Simulation summary

According to r²SCAN, the point defect V_O[0] (5-fold site) in Ca2IrO4 [Cmmm, No. 65] (calculated in a cell of 28 atoms) has a DOS within ~0.4 eV of EF of 0.464 states/eV per atom.

At the r²SCAN level, Zr6Al2GaN3 [C2/m, No. 12] shows a K0 of 147 GPa.

At the GGA-PBEsol level, the point defect In_Ag (site 4 of 5) in Ag5Al3 [R3m, No. 160] (substituted fraction x = 1/20) shows a DOS within ~0.4 eV of EF of 0.286 states/eV per atom.

At the HSE level, CoTeS [P3m1, No. 156] (remark: doubtful: it includes the strain energy of another functional's geometry) shows a formation energy per atom of -0.18 eV atom⁻¹.